Simulation summary

Calculations on a surface Mo atom (bonded to 10 Mo, and to F of the adsorbate; level with the adsorbate-free surface's top heavy atom; one of 9 alike) beside reacted MoF6 (split into F4Mo (on Mo) and 2 × F (on Mo)) on Mo(110) (clean surface) (adsorbate coverage of 0.89 per nm²) with r2SCAN+rVV10 (remark: other products may be lower) yield a shortest bond length Mo-Mo of 2.63 Å, a longest bond length Mo-Mo of 3.17 Å and a bond length Mo-F (to the adsorbate) of 2.28 Å.